Computed values

harmonic transition-state theory on RPBE//rev-vdW-DF2 predicts that the loss of one I atom from adsorbed BHI to the Mo(321) surface, leaving BH* and I* has a log10 of the forward rate constant in s⁻¹ (200 °C) of 12.5, a log10 of the forward rate constant in s⁻¹ (300 °C) of 12.5, a log10 of the forward rate constant in s⁻¹ (400 °C) of 12.5 and a log10 of the backward rate constant in s⁻¹ (300 °C, per site at unit coverages) of -2.4. harmonic transition-state theory on RPBE//rev-vdW-DF2 predicts that the reaction Al(EtCp)(CH3)* → Al(EtCp)* + CH3* on Al/Ir-terminated IrAl(110) (remark: close to its periodic image, so may depend on the cell's size; a lower path, on which other bonds change too, may exist; a much lower path may exist) has a log10 of the forward rate constant in s⁻¹ (200 °C) of -11.4, a log10 of the forward rate constant in s⁻¹ (300 °C) of -7.4, a log10 of the forward rate constant in s⁻¹ (400 °C) of -4.6 and a log10 of the backward rate constant in s⁻¹ (300 °C, per site at unit coverages) of -10.3. harmonic transition-state theory on optB88-vdW//rev-vdW-DF2 predicts that *RhCl(CO)2 → *Rh(CO)2 + *Cl on Rh(111) predosed with oxygen to 6.0 atoms nm⁻² (simulation cell of 1.01 nm² in the surface plane) (remark: the same calculation in rev-vdW-DF2 missed its lab check on clean surfaces' barriers; the barrier may be too high, as the path starts above the reactants' lowest state; the layer rearranges into a higher form than its reference, and a lower one may exist; may be too fast, as any rise to the separated fragments isn't counted) has a log10 of the forward rate constant in s⁻¹ (200 °C) of 5.4, a log10 of the forward rate constant in s⁻¹ (300 °C) of 6.7, a log10 of the forward rate constant in s⁻¹ (400 °C) of 7.7 and a log10 of the reaction probability per collision from the gas (300 °C, if the layer doesn't block it) of 0.0. harmonic transition-state theory on r2SCAN+rVV10//rev-vdW-DF2 predicts that NH3(a) + F(a) → NH2(a) + HF(a) on C54 TiSi2(111) (Si-terminated) (remark: the same calculation in rev-vdW-DF2 missed its lab check on barriers) has a log10 of the forward rate constant in s⁻¹ (200 °C, per site at unit coverages) of 1.9, a log10 of the forward rate constant in s⁻¹ (300 °C, per site at unit coverages) of 3.7, a log10 of the forward rate constant in s⁻¹ (400 °C, per site at unit coverages) of 5.0 and a log10 of the backward rate constant in s⁻¹ (300 °C, per site at unit coverages) of 9.8.